Computed values

When the (001) surface of BaAuGe2 in Cmcm (6.7 Å film) is calculated with r2SCAN meta-GGA (remark: doubtful), the density of states within about 0.2 eV of the Fermi level is 0.658 states/eV per atom.
When a (110)-oriented surface of CaBa3 in P4/mmm (16.9 Å thick layer) is calculated with r²SCAN+SOC, the density of states within about 0.2 eV of the Fermi level is 1.547 states/eV per atom.
We ran r2SCAN meta-GGA on the (100) surface of Sc2SbSe in Pnma (16.9 Å film) and found that its density of states within about 0.2 eV of the Fermi level is 0.506 states/eV per atom.
When a (001)-oriented surface of Al12Re in Im-3 (7.5 Å thick layer) is calculated with r2SCAN meta-GGA (remark: doubtful), the density of states within about 0.2 eV of the Fermi level is 0.284 states/eV per atom.
We ran r²SCAN+D4 on AlLa2Si in P2_1/m and found that its density of states within about 0.2 eV of the Fermi level is 0.834 states/eV per atom.
When HfBe2 in P6/mmm is calculated with SCAN+rVV10, the density of states within about 0.2 eV of the Fermi level is 0.511 states/eV per atom and the mean Fermi velocity is 5.090 10⁵ m/s.
We ran HSE06 hybrid DFT on a (110)-oriented surface of C49 HfGe2 (11.0 Å thick layer) (remark: doubtful) and found that its density of states within about 0.2 eV of the Fermi level is 0.254 states/eV per atom.
When the (100) surface of PrCu9Cd2 in P4/mbm (8.3 Å film) is calculated with vdW-DF2, the density of states within about 0.2 eV of the Fermi level is 0.806 states/eV per atom, the spin polarisation near the Fermi level is 58.18 % and the largest spin moment on one atom is 2.121 μB.
We ran r²SCAN+SOC on a (11-20)-oriented surface of PtSbSe in P3m1 (11.7 Å thick layer) and found that its density of states within about 0.2 eV of the Fermi level is 0.257 states/eV per atom.
We ran HSE06 hybrid DFT on TiTaMo2 in Cmcm and found that its density of states within about 0.2 eV of the Fermi level is 1.071 states/eV per atom.
When a (100)-oriented surface of Zn3Au2 in Fdd2 (9.2 Å thick layer) is calculated with r²SCAN+D4, the density of states within about 0.2 eV of the Fermi level is 0.297 states/eV per atom.
When a (110) film of CuAu3Hf2 (approximately 7 Å thick) is calculated with BEEF-vdW, the density of states within about 0.2 eV of the Fermi level is 0.544 states/eV per atom.
We ran HSE06 hybrid DFT on CuHfSiAs in P4/nmm and found that its density of states within about 0.2 eV of the Fermi level is 0.130 states/eV per atom.
We ran DFT (PBEsol) on a (11-20)-oriented surface of Ni3Pt3Fe in R3m (4.0 Å thick layer) and found that its density of states within about 0.2 eV of the Fermi level is 1.455 states/eV per atom, its spin polarisation near the Fermi level is -61.46 % and its largest spin moment on one atom is 2.994 μB.
When PrKO2 in R-3m is calculated with MGGAC, the density of states within about 0.2 eV of the Fermi level is 1.592 states/eV per atom, the mean Fermi velocity is 0.514 10⁵ m/s, the spin polarisation near the Fermi level is 100 % and the largest spin moment on one atom is 1.890 μB.
When a (110)-oriented surface of LaMgSi2 in I4_1/amd (4.5 Å thick layer) is calculated with DFT (PBEsol), the density of states within about 0.2 eV of the Fermi level is 0.523 states/eV per atom.
We ran r2SCAN meta-GGA on a (010)-oriented surface of Sn2La5Ge in Pbam (19.0 Å thick layer) and found that its density of states within about 0.2 eV of the Fermi level is 0.974 states/eV per atom.
When a (11-20)-oriented surface of NiRu3Mo2 in P-6m2 (6.8 Å thick layer) is calculated with DFT-LDA, the density of states within about 0.2 eV of the Fermi level is 1.127 states/eV per atom.
When Ca2Pt2In in C2/c is calculated with HSE06 hybrid DFT, the density of states within about 0.2 eV of the Fermi level is 0.298 states/eV per atom.
We ran rMS-RPBEl on ZnNiPtTi in I-4m2 (remark: doubtful: the average over energy may be far from the value at the Fermi level itself, and can even change the other way) and found that its density of states within about 0.2 eV of the Fermi level is 0.404 states/eV per atom.
We ran HSEsol on a (100)-oriented surface of InNi2Pu2 in P4/mbm (10.6 Å thick layer) (remark: not the ground state) and found that its density of states within about 0.2 eV of the Fermi level is 0.523 states/eV per atom, its spin polarisation near the Fermi level is 13.52 % and its largest spin moment on one atom is 4.845 μB.
When a (110)-oriented surface of AgY5 in P4/mmm (7.5 Å thick layer) is calculated with HSE06 hybrid DFT, the density of states within about 0.2 eV of the Fermi level is 1.347 states/eV per atom.
When a (110)-oriented surface of InPdTiZr in P4mm (6.4 Å thick layer) is calculated with r2SCAN meta-GGA, the density of states within about 0.2 eV of the Fermi level is 0.762 states/eV per atom.
When the (11-20) surface of SrLaAg2Ge2 in P-3m1 (4.5 Å film) is calculated with DFT (PBEsol) (remark: doubtful), the density of states within about 0.2 eV of the Fermi level is 0.792 states/eV per atom.
When a (110)-oriented surface of ZnCo2Si in Fm-3m (7.9 Å thick layer) is calculated with vdW-DF3-opt2, the density of states within about 0.2 eV of the Fermi level is 0.757 states/eV per atom.
We ran r²SCAN+SOC on a (110)-oriented surface of YLaCa2 in P4mm (7.9 Å thick layer) and found that its density of states within about 0.2 eV of the Fermi level is 1.264 states/eV per atom.
We ran DFT (PBEsol) on the (100) surface of Ni4Cu3Al in I4/mmm (3.6 Å film) and found that its density of states within about 0.2 eV of the Fermi level is 1.082 states/eV per atom.
We ran DFT (PBEsol) on the (111) surface of Rh6Al2B in Fm-3m (18.0 Å film) and found that its density of states within about 0.2 eV of the Fermi level is 0.710 states/eV per atom.
When BaPt3 in R-3m is calculated with DFT-LDA, the density of states within about 0.2 eV of the Fermi level is 0.533 states/eV per atom.
We ran HSE06 hybrid DFT on a (001)-oriented surface of V3Ti in Cmcm (6.3 Å thick layer) and found that its density of states within about 0.2 eV of the Fermi level is 0.762 states/eV per atom.
We ran r2SCAN meta-GGA on a (10-10)-oriented surface of Sn6AuNi in R-3 (9.2 Å thick layer) and found that its density of states within about 0.2 eV of the Fermi level is 0.396 states/eV per atom.
When AlNbC in P4/nmm is calculated with r2SCAN meta-GGA, the density of states within about 0.2 eV of the Fermi level is 0.453 states/eV per atom.